Simulation summary

- single Cu adatom on a pseudomorphic Pd monolayer on Cu(100): PBEsol (remark: not checked against measurements; the adatom is partly embedded, or the surface buckles under it; probably depends on the cell's size; the added element's arrangement is assumed) adatom–surface atom exchange barrier, E_ex 1.166 eV
- a single Cu adatom on two layers of pseudomorphic Pd on W(110): PBEsol (remark: not checked against measurements; probably depends on the cell's size; the added element's arrangement is assumed) adatom–surface atom exchange barrier, E_ex 0.813 eV